{"compound": "NiIrGe2", "space_group": "P21/m", "method": "r²SCAN", "E_form [eV/atom]": -0.15}
{"compound": "orthorhombic Mo1 Nb1 S8 Ti2", "space_group": "Pmm2", "method": "rev-vdW-DF2", "E_form [eV/atom]": -1.22}
{"compound": "monoclinic In1 Y1 Zn1", "space_group": "C2/m", "method": "vdW-DF3-opt1", "remark": "doubtful: it includes the strain energy of another functional's geometry", "E_form [eV/atom]": -0.49}
{"compound": "CsZnBi", "space_group": "P4/nmm", "method": "PET-MAD-S 1.6 (machine-learned potential)", "E_form [eV/atom]": -0.36}
{"compound": "HfZn3AlGa2", "space_group": "C2/c", "method": "vdW-DF", "remark": "doubtful: it includes the strain energy of another functional's geometry", "E_form [eV/atom]": -0.15}
{"compound": "monoclinic Au1 Bi1 Sn2", "space_group": "P21/m", "method": "WC", "remark": "doubtful: it includes the strain energy of another functional's geometry", "E_form [eV/atom]": -0.07}
{"compound": "AlTeF", "space_group": "P-1", "method": "PBEsol+D3", "remark": "doubtful: it includes the strain energy of another functional's geometry", "E_form [eV/atom]": -1.65}
{"compound": "CdAg3", "space_group": "Pm-3m", "method": "SOGGA", "E_form [eV/atom]": -0.06}
{"compound": "ZrSnSSe3", "space_group": "Cm", "method": "r²SCAN+D3(BJ)", "E_form [eV/atom]": -0.99}
{"compound": "hexagonal Au1 Bi1", "space_group": "P63/mmc", "method": "PET-OMat-S (machine-learned potential)", "E_form [eV/atom]": -0.04}
{"compound": "rhombohedral Co6 Nb6 Ta1", "space_group": "R-3m", "method": "GGA-PBEsol", "E_form [eV/atom]": -0.24}
{"compound": "NaSr3Ta2O9", "space_group": "P-3m1", "method": "r²SCAN", "E_form [eV/atom]": -2.95}
{"compound": "orthorhombic Cd1 Pb1 Se3 Sn1", "space_group": "Imm2", "method": "GGA-PBEsol", "E_form [eV/atom]": -0.47}
{"compound": "tetragonal As3 Mg4 Rb1", "space_group": "P4/mmm", "method": "PET-OMAD-S+D3(BJ) (machine-learned potential)", "E_form [eV/atom]": -0.63}
{"compound": "HfTe2", "space_group": "P63/mmc", "method": "rVV10", "E_form [eV/atom]": -0.62}
{"compound": "tetragonal Ge1 O4 Si1", "space_group": "I-4", "method": "RPA@r²SCAN", "E_form [eV/atom]": -2.42}